Simulation summary

formula & symmetry & system & functional & average nearest-neighbor distance ⟨d_NN⟩ [angstrom] & film thickness measured between the outermost atomic centers [angstrom] & smallest interatomic separation [angstrom] \\
\hline
tetragonal ordered Cd0.2Zn0.8S0.8Se0.2 & I-4m2 & (100) slab, 7.8 Å thick film & HSE06 & 2.331 & 6.446 & 2.283 \\
tetragonal La2P3Pd4 & I-4m2 & (100) slab, 8.3 Å thick film & r2SCAN & 2.531 & 6.714 & 2.313 \\